Formula, Symmetry, System, Method, WF [eV]
Pt-Cu-Zn compound Pt2CuZn, I4/mmm, "(100) face, 5.9 Å thick film", HSE06, 5.0
Pd-Ni-Sn compound PdNiSn, P21/m, "(001) face, 12.4 Å thick film", HSE06, 4.4
Fe-Co compound Fe2Co3, -, "slab model of the (0001) surface, ~8 Å thick ({111} of the parent cubic lattice), outermost Co replaced by Pd", LDA, 4.8
Sr-Cu-Ga compound Sr3Cu2Ga7, C2/m, "(100) face, 9.1 Å thick film", HSE06, 3.1
Ta-Rh compound TaRh2, Cmcm, "(001) face, 5.8 Å thick film", r²SCAN+SOC, 4.7
PdAu4Ag3, I4/mmm, "(100) surface, 8.1 Å film", r²SCAN, 4.7
Nb6WPd, I4/mmm, "(100) surface, 11.4 Å film", r²SCAN, 4.4
TiNb, I4/mmm, "(110) surface, 8.2 Å film", HSE06, 3.4